r2SCAN+rVV10 gives Ba2Sr2Bi2Se (I4/mmm) (remark: without LO-TO splitting) a highest optical phonon frequency at Γ of 261 cm^-1.
r2SCAN meta-GGA predicts that Rb2Pb(SeO4)2 (R-3m, No. 166) has a V/N of 16 Å³/atom.